Simulation summary

NH-decorated oxygen vacancy close to the a-SiO2/a-InGaZnO4 interface in model 2, in the amorphous InGaZnO4, 0.5 Å away from interface 2 by TASK (remark: one site in one model; one charge is only metastable; the glass itself may hold the carrier; the passivant doesn't stay bonded at the defect; the same calculation in HSE06 missed its lab check) => Et − Ev (+2/+1), a-InGaZnO4 -0.01 eV, Et − Ev (+2/0), a-InGaZnO4 -0.01 eV, Et − Ev (+1/0), a-InGaZnO4 -0.01 eV